Computed values

According to r²SCAN molecular dynamics, one impact of a neutral 25 eV Kr atom on rearranged form of amorphous SiO2 with F (incident along the normal, aimed at a point 0.1 Å from the highest Si atom, on a line that passes 0.89 Å from F 0.8 Å above the top and 0.10 Å from Si 0.4 Å below the top, slab at 0 K) (remark: the total energy wasn't well conserved; one trajectory, not a mean; a learned potential made the glass) has a final kinetic energy E<sub>k</sub> of the atoms left behind after a 468 fs simulation of 5.06 eV, a ΔPE at the last time step (468 fs) of 9.36 eV and a time-integrated power lost through damping to the surrounding solid at the end of the 468 fs trajectory of 10.86 eV.

At the HSE06 hybrid DFT level, P on Al's site in luzonite Ga3AlAs4 (space group P-43m) (an ordered alloy) shows a maximum stable charge state, q<sub>max</sub> of 2 e and a lowest stable charge state of 0.00 e.